DFT results

Ti3Mo2Al (space group P4/mmm) was studied in EAM (force field) (remark: doubtful: it relaxed to a cell whose proportions differ from the given one's by over 8%), where its bulk modulus B equals 129 GPa.
orthorhombic Nb3VCr2Co2 (space group Cmcm) was studied in PBEsol, where its bulk modulus B equals 225 GPa.
cubic Rh7Cd (space group Fm-3m) was studied in PBEsol, where its bulk modulus B equals 258 GPa.
Within SevenNet-0 (machine-learned potential), hexagonal TiNi3Ge2 (space group P63/mmc) is found to have a bulk modulus B of 163 GPa.